Formula  Space group  Case  Functional  Remark  Result
BeGeP2  Pmc2_1  -  DFT (r2SCAN)  -  enthalpy of formation -0.32 eV per atom
LuAuGe  F-43m  -  hybrid DFT (HSE06)  -  calculated minimum direct band gap 0.27 eV
Al6As4O15  P-1  temperature: 300  DFT (r2SCAN)  -  directionally averaged lattice thermal conductivity κl at 300 K for a monoisotopic composition (Peierls–Boltzmann equation, r2SCAN) 12.68 W/(m K); Γ_4ph/Γ_total of heat-carrying phonons at 300 K (r2SCAN, BTE) 3.9 %; Λ50 at 300 K (phonon BTE, r2SCAN) 111.1 nm
Mg2Ga2O5  C2/m  -  hybrid DFT (HSE06)  -  calculated minimum direct band gap 4.02 eV; calculated band gap including spin-orbit coupling 4.02 eV
RhGa6  C2/c  (1 1 -1) surface  DFT (r2SCAN)  -  work function Φ 4.26 eV
BiTeCl  P63mc  -  r2SCAN+rVV10  -  magnetization M 0.00 Bohr magnetons per atom
fingerite (Cu11V6O26)  -  -  Boltzmann equation in r2SCAN+U  without scattering by spins  ratio of maximum to minimum directional lattice thermal conductivity at 300 K from the Boltzmann transport equation with r2SCAN+U 1.71; r2SCAN+U BTE phonon thermal conductivity κph in the direction of poorest heat conduction at 300 K 1.42 W/(m K); orientation-averaged phonon thermal conductivity at T = 300 K from r²SCAN+U Boltzmann transport calculations 1.94 W/(m K); average κ_lat (r2SCAN+U, 300 K, grain size 50 nm) 1.5 W/(m K)
KCa3GaAl2Ge3O14  Cm  -  the Bethe-Salpeter equation (on r2SCAN's bands, from G0W0's gap)  -  calculated optical gap (first bright exciton, based on the G₀W₀ band gap) 5.77 eV
CsCdAs  P6_3/mmc  -  r2SCAN+rVV10  -  calculated Kane energy EP of the lowest direct interband transition 8.81 eV
Li2PdZn  Fm-3m  -  DFT (r2SCAN)  -  ρ_calc 5.77 g/cm³; cohesive energy per atom 2.50 eV per atom; electronic DOS g(EF) 0.299 per eV per atom
Be2Ge5N8  P2_1/m  wavelength: 589  hybrid DFT (HSE06)  -  index of refraction at λ = 589 nm (HSE06) 2.16; HSE06 birefringence at 589 nm 0.055
HgGeF6  P-1  -  DFT (r2SCAN)  -  enthalpy of formation -2.25 eV per atom
AgZn2GaSe4  Pc  -  DFT (r2SCAN)  -  enthalpy of formation -0.68 eV per atom
InGa2N3  Cc  -  hybrid DFT (HSE06)  -  calculated Eg 1.96 eV
GeNb2O6  C2/c  -  G₀W₀@r2SCAN, before the exciton  -  calculated G₀W₀ quasiparticle gap (excitonic effects neglected) 3.24 eV
CsCuAuVTe4  Pna2_1  -  r2SCAN+rVV10  -  cell volume per atom 31.5 Å³/atom
Ti2CuAl5  P4/mmm  spin-orbit: if heavy  DFT (r2SCAN)  -  phonon-limited resistivity at 300 K along the most conductive direction (r2SCAN, with any spin-orbit correction) 7.62 μΩ·cm; resistivity anisotropy ρ_max/ρ_min (r2SCAN, with any spin-orbit correction) 1.33; Ziman resistivity ρe-ph at T = 77 K (r²SCAN plus SOC correction, if any) 0.74 μΩ·cm; r2SCAN phonon-limited temperature coefficient of resistivity α at 300 K with any correction for spin-orbit coupling 0.411 % per K; r2SCAN Drude scattering time τ of electrons at 300 K, including any SOC correction 25.0 fs; Drude plasma frequency from r2SCAN, SOC-corrected where applicable 4.63 eV
BeGaAlO4  Pnma  -  DFT (r2SCAN)  -  bulk modulus B 228 GPa
ErMgHg2  Fm-3m  -  DFT (r2SCAN)  -  bulk modulus B 73 GPa
CaSi4(CN2)3N4  P2  -  PBE0  -  cell volume per atom 13.7 Å³/atom
BaY4Si3O13  P63  -  hybrid DFT (HSE06)  -  calculated minimum direct band gap 6.24 eV
Y2CF2  P63mc  -  DFT (r2SCAN)  -  ρ_calc 5.07 g/cm³; signed distance to the hull of all other phases (positive above) 47 meV atom⁻¹; cohesive energy per atom 6.18 eV per atom
LuWC2  R-3m  -  DFT (r2SCAN)  with spin-orbit coupling  signed distance to the hull of all other phases (positive above) 53 meV atom⁻¹
Ag2CuSbTe4  I-42m  (1 0 3) surface  r2SCAN+rVV10  -  surface energy 0.41 J/m²